Simulation summary

Calculations on the reaction Si3H8* → SiH3SiH2* + SiH3* on Ni/Si-terminated NiSi(111) precovered with 1.7 CH2CHCH2 per nm² (1.16 nm² cell) with rev-vdW-DF2 (remark: getting through the layer probably has a higher barrier; the saddle is mainly another motion than the bond's breaking) yield a breaking Si–Si bond length in the transition state of 2.38 Å, an imaginary frequency of the transition state (magnitude, rigid slab) of 190 cm^-1, a net Bader charge of the adsorbate at the transition state of -0.14 e and a ΔE_ZPE‡ for the forward reaction of -0.04 eV.